DFT results

Compound  Theory  Remark  Result
Zn in place of one Ni atom 0.2 Å below the Al/Ni-terminated NiAl(110) surface  r2SCAN+rVV10 on rescaled rev-vdW-DF2 geometries  the same calculation in rev-vdW-DF2 missed its lab check on pure metals  substitution energy of Zn for Ni relative to solid Zn and ferromagnetic bulk Ni 0.41 eV; E$_{seg}$ (vs. equivalent site 4.2 Å deep, negative when this site is preferred) -1.08 eV
substitutional Ag impurity at a lattice site 2.4 Å beneath the (111) surface of Al  r2SCAN+rVV10 on rescaled rev-vdW-DF2 geometries  the same calculation in rev-vdW-DF2 missed its lab check on pure metals  E$_{f}$(Ag_Al) with respect to solid Ag and Al 0.27 eV; E$_{seg}$ (vs. equivalent site 4.7 Å deep, negative when this site is preferred) -0.03 eV